Calculated properties

DFT (r2SCAN) gives a (001) slab of erbium iron carbide ErFeC in No. 131 a surface energy per unit area of 2.13 J/m2. HSEsol predicts that HgZnSi$_{2}$As$_{4}$ in No. 82 has a ΔE$_{f}$ of -0.17 eV atom⁻¹. DFT (r2SCAN) gives the indium tin oxide In$_{8}$Sn$_{2}$O$_{15}$ in No. 15 (wavelength: 633, thickness: 10) a CIELAB a* of -2, a CIELAB b* of -20, a C* (CIE L*C*h) of 20, a solar absorption efficiency of a flat surface of 63 %, a visible light transmittance of a film 10 nm thick of 97 % and a hyperbolic window width ΔE of 0.00 eV. DFT (r2SCAN) gives intermetallic MgAu$_{4}$Zn$_{3}$ in No. 166 a ΔE$_{f}$ of -0.32 eV atom⁻¹. r2SCAN+U gives Cu$_{13}$Mg$_{3}$Co$_{4}$Pt$_{3}$Rh$_{3}$O$_{26}$ in No. 146 a bulk elastic modulus of 169 GPa. DFT (r2SCAN) gives the gadolinium gold oxide GdAuO$_{3}$ in No. 57 an atomic volume of 13.8 Å³ per atom. hybrid DFT (HSE06) gives intermetallic Sr$_{3}$LuBi$_{3}$ in No. 62 a calculated electronic band gap of 1.50 eV. DFT (r2SCAN) predicts that the potassium tantalum telluride KTaTe$_{3}$ in No. 62 has a density ρ of 6.03 g/cm³, an energy above the convex hull of competing phases of 52 meV atom⁻¹, an E$_{coh}$ per atom of 3.78 eV atom⁻¹ and a N(E$_{F}$) of 0.05 per eV per atom. DFT (r2SCAN) gives intermetallic Ra$_{2}$Pt$_{2}$Ag in No. 71 a ΔE$_{f}$ of -0.56 eV atom⁻¹. DFT (r2SCAN) predicts that the silver cadmium tin oxide Ag$_{2}$CdSnO$_{4}$ in No. 12 has a calculated electronic band gap of 0.55 eV. DFT (r2SCAN) gives the zirconium tungsten nitride Zr$_{6}$WN$_{8}$ in No. 225 a density ρ of 7.57 g/cm³, an E$_{coh}$ per atom of 7.00 eV atom⁻¹ and a N(E$_{F}$) of 0.391 per eV per atom. DFT (r2SCAN) gives the palladium silicide Pd$_{5}$Si$_{3}$ in No. 55 a v$_{F}$ (rms) of 5.21 10⁵ m/s, a plasma frequency along the a axis of 4.37 eV, a plasma frequency along the b axis of 4.20 eV and a plasma frequency ω$_{p}$ along c of 4.37 eV. Boltzmann equation in r2SCAN+U predicts that the lithium copper vanadium oxide LiCu$_{2}$VO$_{4}$ in No. 121 (temperature: 300) has a mean relative phonon linewidth at 300 K (BTE, r2SCAN+U) of 10.55 %. hybrid DFT (HSE06) gives CsZnSF in Cmcm a calculated min. direct gap of 3.70 eV, a calculated band gap including spin-orbit coupling of 3.46 eV, a density ρ of 4.21 g/cm³ and an energy above the convex hull of competing phases of 109 meV atom⁻¹. DFT (r2SCAN) gives a (11-21) slab of magnesium cobalt silicide MgCo$_{6}$Si$_{6}$ in No. 191 (spin-paired calculation) a surface energy per unit area of 2.10 J/m2. DFT (r2SCAN) gives the (20-21) intermetallic AgZn$_{3}$ surface in No. 187 a surface energy per unit area of 0.89 J/m2. r2SCANh gives Zn3Te2S in Cc a low-frequency dielectric constant of 9.8. DFT (r2SCAN) gives the palladium boride Pd$_{5}$B in No. 14 a net magnetization of 0.00 μB per atom. Boltzmann equation in r2SCAN+U gives YCrTeO$_{6}$ in No. 163 (remark: without scattering by spins) a lattice thermal conductivity anisotropy κ$_{max}$/κ$_{min}$ at 300 K (r2SCAN+U, BTE) of 1.48, a smallest eigenvalue of the κ$_{lat}$ tensor (r2SCAN+U, T = 300 K) of 9.50 W m-1 K-1 and a Tr(κ$_{ph}$)/3 at 300 K from the phonon Boltzmann equation at the r2SCAN+U level of 12.60 W m-1 K-1. r2SCAN+rVV10 predicts that Ca$_{2}$Cu$_{2}$OI$_{5}$ in No. 12 has an atomic volume of 29.9 Å³ per atom. Meep, on r2SCAN+U with the gap of HSE06 gives the copper palladium oxide Cu$_{2}$Pd$_{3}$O$_{8}$ in No. 12 a wire-grid PER at 248 nm of 32.6 dB and a wire-grid polarizer transmittance at 248 nm of 45 %. DFT-PBEsol gives hexagonal HfRuP a density ρ of 11.74 g/cm³, an energy above the convex hull of competing phases of 15 meV atom⁻¹ and a N(E$_{F}$) of 0.70 per eV per atom. DFT (r2SCAN) predicts that intermetallic Mn$_{2}$Fe$_{3}$Ni$_{3}$ in No. 115 has a maximum atomic magnetic moment μ$_{max}$ of 3.62 Bohr magnetons, a magnetisation μ$_{0M}$ of 2.27 T, an abs((N_↑ − N_↓)/(N_↑ + N_↓)) at E$_{F}$ of 42 % and an energy by which FM order is favored over the best competing order of 51 meV per magnetic atom. DFT (r2SCAN) predicts that the magnesium scandium oxide Mg$_{4}$ScO$_{5}$ in No. 166 has a lowest plasma energy ħω_p over all polarisations of 0.00 eV, an intermediate-to-maximum principal plasma frequency ratio of 1, a solar absorption efficiency of a flat surface of 61 %, a visible light transmittance of a film 200 nm thick of 1 %, a LSPR quality factor −ε′/ε″ (λ = 555 nm) of 0.16 and an optical reflectance for 555 nm light of 31 %.